AlCdCuS3 in Cm; r2SCAN meta-GGA; minimum optical phonon frequency ω_min at the Γ point (imaginary modes negative): 59.79 1/cm
AlCuYCa in F-43m, on the lattice of CaYCuGa; PET-OMat-S (machine-learned potential); minimum optical phonon frequency ω_min at the Γ point (imaginary modes negative): 83.72 1/cm